Computed values

1. chalcopyrite As$_2$GeZn, Se incorporated on the As sublattice (Se$_{\mathrm{As}}$), +3% biaxial strain in the (001) plane, 1/16 doping: PBEsol (remark: doubtful) substitution energy 0.1 eV
2. BaOSZn (100) surface [Cmcm, #63], 3.9 Å thick: optB88-vdW electron affinity 1.5 eV